formula & symmetry & system & method & result \\
\hline
Tc$_4$MoSi$_3$(101) slab & #140 & - & r2SCAN meta-GGA & work function Φ 4.76 eV \\
Be$_8$BaAs$_2$P$_4$ & #119 & - & r2SCAN+rVV10 & ΔH$_f$ -0.46 eV/atom \\
AlHF2 & C2/c & temperature: 300 & r2SCAN meta-GGA & lattice thermal conductivity along the c axis at 300 K (BTE, r2SCAN) 24.21 W m-1 K-1 \\
Ir$_3$CuO$_8$ & #65 & - & r2SCAN meta-GGA & theoretical density 10.19 g/cm^3; cohesive energy 4.87 eV/atom; DOS at the Fermi level 0.521 per eV per atom \\